AcLa$_{2}$Tl$_{3}$Te$_{6}$ [#12]
functional: r²SCAN+rVV10
Ac 6d electron count per atom (filled states): 1.9
Ac 5f electron count per atom (filled states): 0.4
mean energy of the filled actinium 5f states measured from the valence band edge: -3.00 eV
Te 5s electron count per atom (filled states): 1.7
mean energy of the filled tellurium 5s states measured from the valence band edge: -10.49 eV
Te 5p electron count per atom (filled states): 4.5

SnZn$_{3}$Pd$_{4}$Ba$_{2}$ [#115]
functional: r2SCAN meta-GGA
Ba 5p electron count per atom (filled states): 6.0
band center ε_5p − E$_{F}$ of occupied Ba states: -13.47 eV
Pd 4d electron count per atom (filled states): 9.6
band center ε_4d − E$_{F}$ of occupied Pd states: -2.95 eV
Zn 3d electron count per atom (filled states): 10
band center ε_3d − E$_{F}$ of occupied Zn states: -7.23 eV

GaNiSr$_{2}$ [#160]
functional: r²SCAN+rVV10
Ni 3d electron count per atom (filled states): 9.0
band center ε_3d − E$_{F}$ of occupied Ni states: -1.65 eV
Ga 4s electron count per atom (filled states): 1.6
band center ε_4s − E$_{F}$ of occupied Ga states: -6.34 eV
Ga 4p electron count per atom (filled states): 2.9
band center ε_4p − E$_{F}$ of occupied Ga states: -2.06 eV

KOs2O8 [P-1]
functional: r²SCAN+rVV10
K 3p electron count per atom (filled states): 6.0
band center ε_3p − E$_{F}$ of occupied K states: -13.44 eV
Os 5d electron count per atom (filled states): 4.7
band center ε_5d − E$_{F}$ of occupied Os states: -8.01 eV
O 2p electron count per atom (filled states): 4.6
band center ε_2p − E$_{F}$ of occupied O states: -5.27 eV

Ga$_{4}$CuPt$_{3}$Ca$_{2}$ [#115]
functional: r2SCAN meta-GGA
Ga 4p electron count per atom (filled states): 2.4
band center ε_4p − E$_{F}$ of occupied Ga states: -3.37 eV

Co$_{6}$Mn$_{5}$Sb [#71]
functional: r2SCAN meta-GGA
Mn 3d electron count per atom (filled states): 5.7
band center ε_3d − E$_{F}$ of occupied Mn states: -2.12 eV
Co 3d electron count per atom (filled states): 7.9
band center ε_3d − E$_{F}$ of occupied Co states: -1.79 eV
Sb 5s electron count per atom (filled states): 1.5
band center ε_5s − E$_{F}$ of occupied Sb states: -10.98 eV

NiCaGe [#109]
functional: r2SCAN meta-GGA
Ni 3d electron count per atom (filled states): 9.0
band center ε_3d − E$_{F}$ of occupied Ni states: -1.77 eV
Ge 4s electron count per atom (filled states): 1.6
band center ε_4s − E$_{F}$ of occupied Ge states: -8.67 eV
Ge 4p electron count per atom (filled states): 3.6
band center ε_4p − E$_{F}$ of occupied Ge states: -2.52 eV

Sr2CeTi2O7 [I4/mmm]
functional: r²SCAN+U
O 2p electron count per atom (filled states): 5.1
band center ε_2p − E$_{F}$ of occupied O states: -5.48 eV

AlGaZn$_{2}$Ca [#119]
functional: r2SCAN meta-GGA
Al 3p electron count per atom (filled states): 2.8
band center ε_3p − E$_{F}$ of occupied Al states: -3.16 eV

SnGa$_{2}$SrO$_{6}$ [#148]
functional: r2SCAN meta-GGA
Ga 4s electron count per atom (filled states): 0.6
mean energy of the filled gallium 4s states measured from the valence band edge: -4.88 eV
Ga 4p electron count per atom (filled states): 0.7
mean energy of the filled gallium 4p states measured from the valence band edge: -2.78 eV
Sn 5s electron count per atom (filled states): 0.6
mean energy of the filled tin 5s states measured from the valence band edge: -5.54 eV

RhPdCsF$_{6}$ [#74]
functional: r2SCAN meta-GGA
Cs 5p electron count per atom (filled states): 6.0
mean energy of the filled cesium 5p states measured from the valence band edge: -7.04 eV
Pd 4d electron count per atom (filled states): 8.3
mean energy of the filled palladium 4d states measured from the valence band edge: -1.89 eV
Rh 4d electron count per atom (filled states): 7.1
mean energy of the filled rhodium 4d states measured from the valence band edge: -2.15 eV

In$_{4}$AuAg$_{15}$ [#123]
functional: r2SCAN meta-GGA
In 5p electron count per atom (filled states): 2.6
band center ε_5p − E$_{F}$ of occupied In states: -3.36 eV

SrO2 [Pnma]
functional: r2SCAN meta-GGA
O 2p electron count per atom (filled states): 4.7
mean energy of the filled oxygen 2p states measured from the valence band edge: -3.03 eV

Sn$_{5}$AgAs$_{4}$ [#139]
functional: r2SCAN meta-GGA
Ag 4d electron count per atom (filled states): 9.8
band center ε_4d − E$_{F}$ of occupied Ag states: -5.09 eV
Sn 5s electron count per atom (filled states): 1.6
band center ε_5s − E$_{F}$ of occupied Sn states: -6.73 eV
Sn 5p electron count per atom (filled states): 2.2
As 4s electron count per atom (filled states): 1.7

GaNb$_{5}$Si$_{2}$ [#140]
functional: r2SCAN meta-GGA
Si 3p electron count per atom (filled states): 2.8
band center ε_3p − E$_{F}$ of occupied Si states: -3.85 eV

IrLa$_{8}$Ge$_{2}$ [#12]
functional: r2SCAN meta-GGA
La 5d electron count per atom (filled states): 2.1
band center ε_5d − E$_{F}$ of occupied La states: -1.43 eV
La 4f electron count per atom (filled states): 0.1
band center ε_4f − E$_{F}$ of occupied La states: -1.31 eV
Ir 5d electron count per atom (filled states): 7.9
band center ε_5d − E$_{F}$ of occupied Ir states: -2.85 eV